{"compound": "antipolar orthorhombic (Pbca) Hf0.5Zr0.5O2 doped with 6.25 cat.% Ba, charge-compensated by oxygen vacancies on 3.12% of the O sites", "system": "on a (001) polar-phase template at +2% epitaxial strain, in its own energetically favored orientation, one Hf15Zr15Ba2O62 quasirandom configuration", "method": "r2SCAN+rVV10", "mean atomic charge of Ba from Bader analysis [e]": 1.54, "mean atomic charge of Hf from Bader analysis [e]": 2.72, "mean atomic charge of Zr from Bader analysis [e]": 2.67, "mean atomic charge of O from Bader analysis [e]": -1.35}
{"compound": "polar orthorhombic (Pca21) HfO2 with Ba on 6.25% of the cation sites and compensating vacancies on 3.12% of the O sites", "system": "(001) film at -2% biaxial strain, one quasi-random Hf30Ba2O62 cell", "method": "r2SCAN+rVV10", "mean atomic charge of Ba from Bader analysis [e]": 1.52, "mean atomic charge of Hf from Bader analysis [e]": 2.71, "mean atomic charge of O from Bader analysis [e]": -1.36}